Formula; Space group; Functional; E_hull [meV atom⁻¹]; Cohesion energy [eV/atom]; Mass per unit volume [g/cm³]
CsGd(SeO4)2; P-3; r2SCAN; 0.0; 4.38; 4.08